First-principles data

In2Al5Sb4As3 (R3m, #160) | LDA | effective mass of electrons: 0.05 mₑ
Cs2CaI3Cl (Immm, #71) | r2SCAN+D3(BJ) | effective mass of electrons: 0.94 mₑ
Cs2Sn2Br5Cl (Pmc21, #26) | r2SCAN+D3(BJ) | effective mass of electrons: 0.65 mₑ
Cd5SSe4 (R3m, #160) | HSE06 | effective mass of electrons: 0.12 mₑ